First-principles data

Calculations on an In vacancy with added H near the interface of amorphous Al2O3 on amorphous In3GaZn2O8 (2.3 Å into the amorphous In3GaZn2O8 from interface 1) with HSE (remark: one site in one model; the defect moves or rebonds away from this site; the passivant doesn't stay bonded at the defect; not checked against measurements) yield an E_B, positive when bound, relative to interstitial H 5.3 Å deep in amorphous In3GaZn2O8, E_F at the centre of the amorphous In3GaZn2O8 gap of 0.03 eV.